Computed values

Crystal & Space group & Case & Functional & Remark & Result \\
\hline
BaAs3(110) slab & P21/c, no. 14 & d_slab = 9.9 Å & DFT (LDA) & - & calculated band gap 0.00 eV \\
Ag2SiTe3 & Imm2, no. 44 & - & PET-OMat-S (machine-learned potential) & without LO-TO splitting & highest zone-center phonon 338 cm⁻¹ \\
ordered Cd0.6Zn0.4S(100) slab & Imm2, no. 44 & d_slab = 4.0 Å & r2SCAN+D3(BJ) & - & electron affinity 3.51 eV \\
TaRuCu2(100) slab & I4/mmm, no. 139 & d_slab = 3.6 Å & hybrid DFT (HSE06) & - & work function 4.20 eV \\
ilmenite-type zinc metastannate(0001) slab & R-3, no. 148 & d_slab = 9.4 Å & DFT (LDA) & - & ionization energy 7.24 eV \\
SrCa3Zn & Cm & (010) surface, 4.1 Å film & DFT (r2SCAN) & doubtful & density of states within about 0.2 eV of the Fermi level 1.016 states/eV per atom \\
ordered Ba0.5Sr0.5Tl2S2 & P2/m, no. 10 & - & DFT (LDA) & - & hole mass (harmonic mean over directions) 0.350 m_e \\
YPd2Zn4(100) slab & P42/mnm, no. 136 & d_slab = 7.3 Å & DFT (PBEsol) & doubtful & density of states within about 0.2 eV of the Fermi level 0.592 states/eV per atom \\
YbRu2Ge2(100) slab & I4/mmm, no. 139 & d_slab = 4.2 Å & DFT (PBEsol) & - & calculated band gap 0.00 eV \\
MgPd5Zn2 & I4/mmm, no. 139 & neutral V_{Mg} center, periodic cell with 32 atoms & DFT (r2SCAN) & - & mean outward shift of the defect site's first shell of neighbours -0.021 Å; largest shift of a host atom 0.058 Å \\
CrIrNi & - & (010)-oriented slab, approximately 8 Å thick, indexed in the unit cell of the ordered structure & HISS & - & density of states within about 0.2 eV of the Fermi level 0.509 states/eV per atom \\
Y3BiTe2 & C2/m, no. 12 & - & hybrid DFT (HSE06) & - & volume 29.7 Å³ per atom \\
SiSSe & Cmmm, no. 65 & - & HSE06+D3(BJ) & - & calculated widest gap near the Fermi level 3.080 eV; calculated gap between filled and empty levels 3.080 eV \\
L11 PtCu & R-3m & Ge substituting for Pt, 1 in 16 & DFT (PBEsol) & doubtful & substitution energy 0.23 eV \\
MoRh3Zn2 & P4/mmm, no. 123 & - & BEEF-vdW & doubtful: it includes the strain energy of another functional's geometry & formation energy -0.30 eV per atom \\
Hf2ZrIrN(110) slab & Cmcm, no. 63 & d_slab = 12.4 Å & GAM & - & work function 3.44 eV \\